PdS2 (space group Pa-3) (on the lattice of PdSe2) was studied in PW91, where its N(E) within ~0.4 eV of EF equals 0.632 states/eV per atom. Within PET-OMAD-S (machine-learned potential), Fe1 In1 N1 P1 (space group No. 25) (-3% (001) biaxial strain) is found to have an elastic strain energy of 10.26 meV per atom and a ⟨σ∥⟩ (tension positive) of -1.605 GPa. Within DFT-PBEsol, Hf2 N5 Nb1 Zr2 (space group No. 8) is found to have a N(E) within ~0.2 eV of EF of 0.266 states/eV per atom. Mn2 O4 Sr1 (space group No. 15) was studied in DFT-PBE, where its lowest zone-centre optic mode frequency (negative when imaginary) equals 56.43 cm⁻¹.